Computed values

Calculations on SnPb₄Se₅ in C2/m, no. 12 with HSE yield a volume of 29.0 Å³ per atom.
Calculations on ordered Ta₀.₅Nb₀.₅C in P1̄, no. 2 with r2SCAN+SOC yield a density of states within about 0.4 eV of the Fermi level of 0.330 states/eV per atom.
Calculations on a neutral Ba vacancy (V_Ba) (12-fold site) in Fe₂LaBa₃O₉ in P3̄m1, no. 164 (vs. pure elements, 30 atoms/cell) with GGA-PBEsol yield a formation energy of 7.91 eV.
With r2SCAN+D3(BJ), we obtain for a CdS(112̄0) slab in R3m, no. 160 (10.3 Å thin film) an electron affinity of 4.16 eV. When CdS (P63mc) is measured, the electron affinity is 4.5 eV.
Calculations on a neutral Sn vacancy (V_Sn) (site 2 of 2) in Sn₃GaIn₁₂ in P4/mmm, no. 123 (supercell of 32 atoms) with r²SCAN yield a density of states within about 0.4 eV of the Fermi level of 0.464 states/eV per atom.
Calculations on the (100) surface of CsK2OsO4 in I-4m2 (16.0 Å film) with r²SCAN yield a largest spin moment on one atom of 0.492 μB.
Calculations on Mn6Fe6Pt2CoNi in I4mm with TASK yield a magnetic moment of 2.79 μB per atom.
Calculations on Y5Sc3As8 in R-3m with HSE yield a calculated gap between filled and empty levels of 0.055 eV.